{"compound": "Cd3Hg2S3Se2", "space_group": "R3m", "system": "neutral selenium vacancy (VSe) (next to 4 Cd), 40-atom supercell, referenced to the pure elements", "method": "GGA-PBE", "defect formation energy [eV]": 2.6}
{"compound": "scandium oxysulphide (Sc2O2S)", "space_group": "P63/mmc", "system": "neutral oxygen vacancy (VO), 30-atom supercell, referenced to the pure elements", "method": "LAK", "remark": "doubtful: it includes the strain energy of another functional's geometry", "defect formation energy [eV]": 6.4}
{"compound": "petříčekite (copper diselenide)", "system": "neutral hydrogen interstitial defect (H_{i}), 24-atom cell, Se-rich growth conditions", "method": "PET-OMat-S (machine-learned potential)", "defect formation energy [eV]": 0.6}
{"compound": "BiSbSe4Sn", "space_group": "R3m", "system": "neutral selenium-on-bismuth antisite defect (SeBi), 28-atom supercell, referenced to the pure elements", "method": "SevenNet-l3i5 (machine-learned potential)", "remark": "doubtful: it includes the strain energy of another functional's geometry", "defect formation energy [eV]": 1.2}
{"compound": "GeN4Si2", "space_group": "P21/m", "system": "neutral silicon vacancy (VSi) (site 2 of 2), 28-atom supercell, referenced to the pure elements", "method": "PBE+D3(BJ)", "remark": "doubtful: it includes the strain energy of another functional's geometry", "defect formation energy [eV]": 11.4}
{"compound": "galena (PbS)", "space_group": "Fm-3m", "system": "neutral S-on-Pb antisite, 32-atom cell, S-rich", "method": "LDA", "remark": "doubtful", "defect formation energy [eV]": 1.5}
{"compound": "SnGe", "space_group": "P3m1", "system": "neutral Sn vacancy (next to 4 Ge), 32-atom cell, Sn-rich", "method": "GGA-PBE", "defect formation energy [eV]": 1.7}
{"compound": "C-type yttrium(III) oxide", "system": "neutral yttrium vacancy (VY) (site 2 of 2), 40-atom cell, O-rich growth conditions", "method": "MACE-MPA-0 (machine-learned potential)", "defect formation energy [eV]": 2.7}
{"compound": "AlGa3P4", "space_group": "Pmm2", "system": "neutral aluminum-on-gallium antisite defect (AlGa) (site 2 of 2), 32-atom supercell, referenced to the pure elements", "method": "r²SCAN", "remark": "doubtful: it includes the strain energy of another functional's geometry", "defect formation energy [eV]": -0.4}
{"compound": "Heusler Co2GaMn", "space_group": "Fm-3m", "system": "neutral gallium-on-cobalt antisite defect (GaCo), 32-atom supercell, referenced to the pure elements", "method": "GGA-PBEsol", "defect formation energy [eV]": 0.8}
{"compound": "Ga3InO8Zn2", "space_group": "R-3m", "system": "neutral oxygen vacancy (VO) (next to 3 Ga and 1 Zn), 28-atom supercell, referenced to the pure elements", "method": "GGA-PBE", "defect formation energy [eV]": 4.8}
{"compound": "NaSbTe2", "space_group": "R-3m", "system": "neutral Te-on-Na antisite, 28-atom cell, from the pure elements", "method": "r²SCAN", "defect formation energy [eV]": 2.5}